Computed values

| formula | symmetry | system | method | remark | result |
|---|---|---|---|---|---|
| BiSbSeTe2 | C2/m | sheet, 2 layers | r2SCAN+rVV10 | - | conduction band minimum below the vacuum level 4.45 eV |
| TaSe₂ | P6₃/mmc, #194 | Cl_Se, 1 in 16 | optB88-vdW | doubtful: it includes the strain energy of another functional's geometry | substitution energy -1.08 eV |